First-principles data

Task: estimate the ωB97M(2) with measured sublimation enthalpies result for the reaction Mo(acac)3(g) + 18 N2O(g) → Mo(s) + 9 CO2(g) + 6 CO(g) + 21/2 H2(g) + 18 N2(g) (acac: acetylacetonate) (remark: the same calculation in ωB97M-V missed its lab check).
Answer: reaction enthalpy at 298 K -46.26 eV

Q: What does ωB97M-V with measured sublimation enthalpies give for the reaction Ru(acac)3(g) + 8 O3(g) → Ru(s) + 15 CO2(g) + 21/2 H2(g) (acac: acetylacetonate) (remark: this method missed its lab check)?
A: The reaction enthalpy at 298 K is -63.80 eV.

Task: estimate the ωB97M(2) with measured sublimation enthalpies result for the reaction 3 Al(CH3)3(g) + 1/2 [RhCl3]2(g) + 3/2 H2(g) → Rh(s) + 3 Al(CH3)2Cl(g) + 3 CH4(g) (remark: the same calculation in ωB97M-V missed its lab check).
Answer: reaction enthalpy at 298 K -7.68 eV

Q: What does ωB97M-V with measured sublimation enthalpies and rev-vdW-DF2's formation energy of the solid give for the reaction Mo(CO)6(g) + Si2Cl6(g) + 3 H2(g) → MoSi2(s) + 6 CO(g) + 6 HCl(g) (remark: this method missed its lab check)?
A: The reaction enthalpy at 298 K is 5.12 eV.

Task: estimate the ωB97M(2) with measured sublimation enthalpies and rev-vdW-DF2's formation energy of the solid result for the reaction Ti(N(CH3)2)4(g) + 7 AlH3(N(CH3)3)(g) → Al3Ti(s) + 4 AlH2(N(CH3)2)(g) + 7 N(CH3)3(g) + 13/2 H2(g) (remark: the same calculation in ωB97M-V missed its lab check).
Answer: reaction enthalpy at 298 K 2.42 eV

Q: What does CCSD(T) with measured sublimation enthalpies and rev-vdW-DF2's formation energy of the solid give for the reaction Ni(CH2CHCH2)Cp(g) + 2 SiH3N(CH3)2(g) → NiSi2(s) + CpH(g) + CH3CHCH2(g) + 2 HN(CH3)2(g) + H2(g)?
A: The reaction enthalpy at 298 K is -1.40 eV.